Calculated properties

crystal, symmetry, case, method, average lateral strain [%]
hexagonal TaNbN₂, "P-6m2, No. 187", uniaxial strain ε = +1.2% along [1-100], PBE, -0.250
hexagonal ScAl₃C₃, "P6₃/mmc, No. 194", uniaxial strain ε = -0.5% along [0001], PBEsol, 0.075
rhombohedral ScAlO₃, "R3c, No. 161", uniaxial strain ε = -1% along [1-100], r²SCAN, 0.313
tetragonal Sr₂Cu₃O₄Br₂, "I4/mmm, No. 139", uniaxial strain ε = -1% along [001], PBEsol, 0.099